Simulation summary

Task: estimate the B1WC result for a neutral vacant indium site (VIn) (site 2 of 3) in AlIn6Sb7 (Imm2) (28-atom supercell) (remark: doubtful: a missing or small moment may come from starting with too little spin, or none).
Answer: net spin magnetisation per cell 0.000 Bohr magnetons and maximum local spin moment 0.000 Bohr magnetons

Task: estimate the r²SCAN result for 1T-TiTe2 (P-3m1).
Answer: density of states within about 0.4 eV of the Fermi energy 0.462 states/eV per atom

Task: estimate the PET-MAD-S 1.6 (machine-learned potential) result for the (10-10) surface of Hf6PtSe2 (P-62m) (19.2 Å film).
Answer: surface energy γ 1.19 J/m²

Q: What does r²SCAN give for a neutral N vacancy (site 2 of 2) in Ti5CN4 (I4/mmm) (50-atom cell)?
A: The density of states within about 0.4 eV of the Fermi energy is 0.381 states/eV per atom.

Task: estimate the mBEEF result for a neutral Ag vacancy in CaAg2Ge2 (I4/mmm) (25-atom cell).
Answer: density of states within about 0.4 eV of the Fermi energy 0.361 states/eV per atom

Task: estimate the GGA-PBEsol result for the (10-10) surface of ThNF (R-3m) (4.6 Å thick film).
Answer: electron affinity (EA) 2.70 eV

Task: estimate the r²SCAN result for neutral antisite platinum on the vanadium sublattice (Pt_V) (site 1 of 4) in PtV15 (Pm-3m) (V-rich limit, 32-atom supercell).
Answer: ΔE_f 0.73 eV

Task: estimate the r²SCAN result for zinc replacing gallium (ZnGa) (site 2 of 2) in GaInP2 (P1) (substitution level 1/8).
Answer: substitutional energy 1.00 eV

Q: What does r²SCAN give for the (100) surface of PdNb2Si2 (P4/mbm) (12.8 Å thick film)?
A: The average nearest-neighbor distance is 2.472 angstrom, the height difference between the highest and lowest nuclei in the film is 11.47 angstrom and the minimum nearest-neighbour distance is 2.337 angstrom.

Task: estimate the BEEF-vdW result for cobalt replacing manganese (CoMn) (site 2 of 2) in SnMn2CaO6 (R3) (substitution level 1/8) (remark: doubtful).
Answer: computed widest band gap in the vicinity of the Fermi level 0.331 eV

Task: estimate the PET-OMat-S (machine-learned potential) result for Cu5Ni3 (Cmmm).
Answer: Hill shear modulus 63.47 GPa, Young's modulus (Voigt–Reuss–Hill average) 169.0 GPa, isotropic Poisson ratio (VRH) 0.331, longitudinal wave velocity of the polycrystalline aggregate 5.272 km s⁻¹, aggregate shear-wave velocity V_S 2.649 km s⁻¹ and Debye temperature from elastic constants 393.8 K

Q: What does GGA-PBEsol give for NbMoWPt2Si6 (Cm)?
A: The longitudinal wave velocity of the polycrystalline aggregate is 5.548 km s⁻¹, the aggregate shear-wave velocity V_S is 2.771 km s⁻¹ and the Debye temperature from elastic constants is 381.3 K.

Q: What does HSE give for Zr5Hf3O4 (Imm2)?
A: The ΔH_f is -1.79 eV per atom.

Task: estimate the DFT-LDA result for bismuth replacing arsenic (BiAs) (site 1 of 2) in Sc4As3Te (P63/mmc) (Bi doping level: 16.7%).
Answer: density of states within about 0.4 eV of the Fermi energy 0.390 states/eV per atom

Q: What does r²SCAN give for neutral antisite rhodium on the aluminum sublattice (RhAl) in Al2Cu2PtRhTi2 (P-4m2) (32-atom supercell)?
A: The density of states within about 0.4 eV of the Fermi energy is 0.591 states/eV per atom.

Q: What does PET-OMAD-S (machine-learned potential) give for CuVTa (Cmmm)?
A: The Debye temperature from elastic constants is 297.2 K.

Q: What does r²SCAN give for a neutral vacant scandium site (VSc) in ScMg2SbO6 (R3) (40-atom supercell)?
A: The net spin magnetisation per cell is 3 Bohr magnetons and the maximum local spin moment is 0.684 Bohr magnetons.

Q: What does GGA-PBEsol give for Sc substituting for Au in B11 TiAu (P4/nmm) (1 in 16)?
A: The substitutional energy is 1.04 eV.

Q: What does r2SCAN+SOC give for Ga substituting for Zn in La13Zn2 (P-1) (1 in 4) (remark: doubtful: it includes the strain energy of another functional's geometry)?
A: The substitutional energy is -0.62 eV.

Q: What does r2SCAN+D3(BJ) give for In2Ga2AsSb3 (P3m1)?
A: The ΔH_f is -0.18 eV per atom.

Task: estimate the DFT-LDA result for AgMg3Ba4 (P4/mmm).
Answer: density of states within about 0.2 eV of the Fermi energy 0.913 states/eV per atom

Q: What does r2SCAN+rVV10 give for Au substituting for Zn in Ba2ZnO3 (C2/c) (1 in 4) (remark: doubtful: it includes the strain energy of another functional's geometry)?
A: The substitutional energy is 3.81 eV.

Q: What does GGA-PBEsol give for selenium replacing oxygen (SeO) (site 3 of 3) in Nb3CaO6 (Immm) (substitution level 1/24)?
A: The substitutional energy is 4.93 eV.

Q: What does LAK give for TiCoSi (P-62m) (remark: doubtful: the average over energy may be far from the value at the Fermi level itself, and can even change the other way)?
A: The density of states within about 0.4 eV of the Fermi energy is 0.597 states/eV per atom.